DFT results

We ran G0W0 from r2SCAN on monoclinic ScSbS3 [P2_1/m, #11] and found that its N_v*K* (electrons, G_0W_0) is 1.9, its electron effective mass m* from single-shot GW along the axis of smallest mass is 0.32 m₀, its largest principal electron effective mass (G₀W₀) is 4.54 m₀, its assured electron complexity factor (G0W0) is 1.9 and its assured electron density-of-states effective mass (G0W0) is 1.12 m₀.
We ran G0W0 from r2SCAN on cubic K2BiTaO6 (potassium bismuth tantalum oxide) [Fm-3m, #225] and found that its N_v*K* (electrons, G_0W_0) is 2.9, its electron effective mass m* from single-shot GW along the axis of smallest mass is 0.28 m₀, its largest principal electron effective mass (G₀W₀) is 0.28 m₀, its assured electron complexity factor (G0W0) is 2.9 and its assured electron density-of-states effective mass (G0W0) is 0.57 m₀.